Q: What does B3LYP-D4/C-PCM give for the second transition state in the aqueous oxidation of the Si-H bond of Si(OSiH3)2(SiH3)-H (a cluster model of silicon's native oxide) by ClO⁻ (3 further explicit waters, etchant at 1 mol/L, multistep oxidation; at this point: H-O forms, Si-H breaks and O-Cl breaks)?
A: The internuclear distance of the scissile Si–H bond to the leaving group is 1.579 Å and the imaginary frequency magnitude is 330 cm⁻¹.

Q: What does ωB97X-D3(BJ) give for the gas-phase reaction of Mo(CH$_{2}$CHCHCH$_{2}$)$_{2}$ with SiH$_{2}$Cl$_{2}$ giving the oxidative-addition product MoH(CH$_{2}$CHCHCH$_{2}$)$_{2}$(SiHCl$_{2}$) (remark: the bond is only partly broken in the product)?
A: The Si···H distance for the cleaved bond in the product is 1.84 Å, the Si–H Mayer bond order in the product (broken bond) is 0.27, the r_Mo–Si (new bond, product geometry) is 2.42 Å, the Mayer bond order of the new Mo-Si bond in the product is 0.88, the r_Mo–H (new bond, product geometry) is 1.70 Å and the Mayer bond order of the new Mo-H bond in the product is 0.62.

Q: What does B3LYP-D4/C-PCM give for the third transition state in the aqueous cleavage of the Si-H bond of Si(OH)3-H by NH2O⁻ (3 further explicit waters, etchant at 1 mol/L, associative path; at this point: H transfer)?
A: The internuclear distance of the scissile Si–H bond to the leaving group is 3.516 Å and the imaginary frequency magnitude is 781 cm⁻¹.

Q: What does B3LYP-D4/C-PCM give for the second transition state in the aqueous oxidation of the Si-H bond of Si(SiH3)2(OH)-H (a cluster model of silicon) by H2O2 (3 further explicit waters, etchant at 1 mol/L, multistep oxidation; at this point: H-O forms, Si-H breaks, O-O breaks and H transfer)?
A: The internuclear distance of the scissile Si–H bond to the leaving group is 1.611 Å and the imaginary frequency magnitude is 587 cm⁻¹.

Q: What does B3LYP-D4/C-PCM give for the second transition state in the aqueous cleavage of the Si-H bond of Si(SiH3)3-H (a cluster model of silicon) by HF2⁻ (2 further explicit waters, etchant at 1 mol/L, associative path; at this point: Si-H breaks and H transfer)?
A: The internuclear distance of the scissile Si–H bond to the leaving group is 1.631 Å and the imaginary frequency magnitude is 202 cm⁻¹.

Task: estimate the B3LYP-D4/C-PCM result for the first transition state in the aqueous oxidation of the Si-H bond of SiF3-H by H2SO5 (3 further explicit waters, etchant at 1 mol/L, its parts already together, multistep oxidation; at this point: Si-O forms and H transfer).
Answer: internuclear distance of the scissile Si–H bond to the leaving group 1.460 Å, imaginary frequency magnitude 322 cm⁻¹, r(Si–O, forming) 1.966 Å and angle between the forming bond and the leaving-group bond 86 degrees

Q: What does B3LYP-D4/C-PCM give for the second transition state in the aqueous oxidation of the Si-H bond of Si(OH)-H on an edge of a ten-atom cage cut from silicon and capped with H, as on a (100) face (a cluster model of silicon) by H2O2 with NH3 (3 further explicit waters, etchant at 1 mol/L, its parts already together, multistep oxidation; at this point: H-O forms, Si-H breaks, O-O breaks and H transfer)?
A: The internuclear distance of the scissile Si–H bond to the leaving group is 1.616 Å and the imaginary frequency magnitude is 642 cm⁻¹.